Simulation summary

When tetragonal TaNbCrMn (space group #99) is calculated with DFT-r2SCAN, the Nb–Mn nearest-neighbor distance is 2.65 Å, the Ta–Mn nearest-neighbor distance is 2.65 Å and the Nb–Cr nearest-neighbor distance is 2.67 Å.